When a (001) slab of ferruccite (sodium borofluoride) (13.8 Å slab) is calculated with PBE+D3(BJ), the electron affinity is 1.29 eV.

When TiO2 (rutile, P42/mnm) is measured, the electron affinity is 3.9 eV (approximate). We ran PBE on a (001) slab of titanium(IV) oxide(B) [C2/m] (18.8 Å slab) and found that its electron affinity is 4.38 eV.

When a (010) slab of Ga3Al2As2Sb3 [Cm] (6.3 Å slab) is calculated with PBEsol, the electron affinity is 4.89 eV.

When a (001) slab of CaC2-type barium dioxide (3.4 Å slab) is calculated with HSE06@PBE, the electron affinity is 1.12 eV.

We ran PBEsol on a (11-20) slab of ScAlAs2 [R-3m] (7.6 Å slab) and found that its electron affinity is 4.20 eV.

We ran PBE on the (11-20) surface of CuPt-ordered InGaAs2 [R3m] (6.2 Å film) and found that its electron affinity is 4.49 eV.

We ran PBEsol on a (010) slab of Na2CdSnSe4 [C2/m] (9.9 Å slab) and found that its electron affinity is 4.38 eV.

We ran PBEsol on a (001) slab of gamma-TaNO (6.4 Å slab) and found that its electron affinity is 4.18 eV.

When a (11-20) slab of PbSiC2 [R3m] (10.2 Å slab) is calculated with rSCAN, the electron affinity is 3.64 eV.

When a nanosheet of Sb4Se3Te3 [Cm] (2L) is calculated with r2SCAN+D3(BJ) (remark: doubtful), the electron affinity is 4.67 eV.

We ran PBE0@PBE on a (010) slab of In3AlGaAs5 [Cm] (6.3 Å slab) and found that its electron affinity is 4.21 eV.

We ran r²SCAN on a (010) slab of InGaPAs [Cm] (6.2 Å slab) and found that its electron affinity is 4.30 eV.